We ran r²SCAN on a freestanding nanowire (growth direction [0001], diameter 1 nm) of hexagonal TaSi2 in P6222 (36-atom Ta12Si24 repeat unit) (remark: partly reconstructed from the ideal cut) and found that its density of states at the Fermi level is 0.229 states/(eV atom).
When a freestanding 0.79 nm thick membrane with (100) surface orientation, made of cubic PtAl2 in Fm-3m (5-atomic-layer slab with two Al-terminated surfaces) is calculated with PBEsol on rescaled r2SCAN geometries, the density of states at the Fermi level is 0.399 states/(eV atom).
We ran LDA on PBEsol geometries on iodine atoms randomly occupying molybdenum lattice sites in cubic Mo in Im-3m (c = 6.0/100 per lattice site) and found that its density of states at the Fermi level is 0.65 states/(eV atom).
When molybdenum atoms randomly occupying tungsten lattice sites in cubic W in Im-3m (c = 6.0/100 per lattice site) is calculated with GGA-PBEsol, the density of states at the Fermi level is 0.45 states/(eV atom).
We ran LDA on PBEsol geometries on randomly placed Sn atoms on Al sites in Al in Fm-3m (5.8 per 100 lattice sites) and found that its density of states at the Fermi level is 0.42 states/(eV atom).
We ran r²SCAN on a free-standing 1.24 nm thick (010) film of TiSi2 in Fddd (with a the shortest axis and c the longest, 18 atomic layers, both faces Si-terminated and cut 0.72 Å above the next Ti layer, with 4.9 O atoms/nm² adsorbed in an ordered layer on the top face) and found that its electronic density of states D(EF) per atom of the conducting material is 0.376 states/(eV atom).
We ran PBEsol on rescaled r2SCAN geometries on a freestanding 0.88 nm thick membrane with (110) surface orientation, made of tetragonal Os2Al3 in I4/mmm (4-layer slab) and found that its density of states at the Fermi level is 0.855 states/(eV atom).
When randomly distributed B interstitials in tetragonal CuAl2 in I4/mcm (c = 11.9/100 per lattice site) is calculated with LDA on PBEsol geometries (remark: the interstitials may not be on their most stable site), the density of states at the Fermi level is 0.28 states/(eV atom).